DFT results

WC+SOC predicts that inverse perovskite La3InN (+4.5% biaxial strain in the (001) plane, other dimensions held) has an electronic density of states near the Fermi level (within about 0.2 eV) of 0.563 states/eV per atom. SCAN predicts that AlB2-type WB2 (P6/mmm) has an electronic density of states near the Fermi level (within about 0.2 eV) of 0.457 states/eV per atom and an average Fermi velocity of 7.582 10⁵ m/s. HSE gives Ru3Ge (P63/mmc) an electronic density of states near the Fermi level (within about 0.2 eV) of 0.961 states/eV per atom, a second-order elastic constant C11 of 330.6 GPa, a second-order elastic constant C12 of 299.6 GPa, a second-order elastic constant C13 of 215.3 GPa, a second-order elastic constant C33 of 497.4 GPa and a second-order elastic constant C44 of -7.65 GPa. rVV10 gives Pt2VS6 (C2/m) an electronic density of states near the Fermi level (within about 0.2 eV) of 0.467 states/eV per atom, a near-EF spin polarization of 91.73 % and a maximum spin magnetic moment on a single atom of 1.065 μ_B. r2SCAN+D4 predicts that Ga2S2Te (R-3m) (-3% biaxial strain in the (0001) plane, other dimensions held) has an electronic density of states near the Fermi level (within about 0.2 eV) of 0.216 states/eV per atom. optB88-vdW gives TiTa2VC3 (R3m) an electronic density of states near the Fermi level (within about 0.2 eV) of 0.638 states/eV per atom. rVV10 predicts that FeNbF6 (Fm-3m) (at 1.5 GPa) has an electronic density of states near the Fermi level (within about 0.2 eV) of 0.640 states/eV per atom, a near-EF spin polarization of -100 % and a maximum spin magnetic moment on a single atom of 3.469 μ_B. MS-PBEl gives LaFeIrSi2 (I-4m2) an electronic density of states near the Fermi level (within about 0.2 eV) of 0.492 states/eV per atom. HISS predicts that TaRu5Si4 (P4/mmm) has an electronic density of states near the Fermi level (within about 0.2 eV) of 0.270 states/eV per atom. optPBE-vdW predicts that PdCoSn6 (R-3) has an electronic density of states near the Fermi level (within about 0.2 eV) of 0.639 states/eV per atom. HSE predicts that Sr2Ca3Pt2 (C2/m) has an electronic density of states near the Fermi level (within about 0.2 eV) of 0.319 states/eV per atom, a GH of 14.27 GPa, a Young's modulus E in the Hill approximation of 36.46 GPa, a ν_VRH of 0.277, a longitudinal wave velocity of the polycrystalline aggregate of 3.025 km/s and a polycrystalline shear wave velocity of 1.680 km/s. optPBE-vdW gives Mo2Ga2C (P63/mmc) (+0.8% uniaxial strain along [0001]) an electronic density of states near the Fermi level (within about 0.2 eV) of 0.433 states/eV per atom, an E(ε) − E(0) of 0.834 meV/atom and a longitudinal stress in uniaxial tension (+) or compression (−) of 2.027 GPa. HSE predicts that MoNbAs3 (C2/m) (-0.8% biaxial strain in the (100) plane) has an electronic density of states near the Fermi level (within about 0.2 eV) of 0.342 states/eV per atom. GGA-PBEsol predicts that Sn2SiGe2 (Cm) has an electronic density of states near the Fermi level (within about 0.2 eV) of 0.069 states/eV per atom. rVV10 gives PaRu2In (Fm-3m) (remark: doubtful: the average over energy may be far from the value at the Fermi level itself, and can even change the other way) an electronic density of states near the Fermi level (within about 0.2 eV) of 1.159 states/eV per atom and an average Fermi velocity of 1.231 10⁵ m/s. r²SCAN predicts that TaSi2 (C2/m) (on the lattice of TaAs2) has an electronic density of states near the Fermi level (within about 0.2 eV) of 0.465 states/eV per atom. mBEEF predicts that NiPt4Al5 (P3m1) has an electronic density of states near the Fermi level (within about 0.2 eV) of 0.396 states/eV per atom. DFT-LDA predicts that Y2Cu2In (P4/mbm) has an electronic density of states near the Fermi level (within about 0.2 eV) of 0.780 states/eV per atom. DFT-LDA gives SnCdSe2 (P4/mmm) an electronic density of states near the Fermi level (within about 0.2 eV) of 0.207 states/eV per atom and an average Fermi velocity of 7.177 10⁵ m/s. HSE gives ZrCo2P2 (P-3m1) an electronic density of states near the Fermi level (within about 0.2 eV) of 0.504 states/eV per atom. HSE gives CoB (P-6m2) (on the lattice of RuB) an electronic density of states near the Fermi level (within about 0.2 eV) of 0.242 states/eV per atom, a near-EF spin polarization of -7.95 % and a maximum spin magnetic moment on a single atom of 1.698 μ_B. DFT-LDA predicts that Ti3STe5 (P3m1) has an electronic density of states near the Fermi level (within about 0.2 eV) of 0.465 states/eV per atom. HSE12 gives Fe2Sb3 (R-3c) an electronic density of states near the Fermi level (within about 0.2 eV) of 0.333 states/eV per atom, a near-EF spin polarization of 0.52 % and a maximum spin magnetic moment on a single atom of 3.193 μ_B. EV93 gives V3B4 (Immm) (+1.5% uniaxial strain along [001]) an electronic density of states near the Fermi level (within about 0.2 eV) of 0.413 states/eV per atom.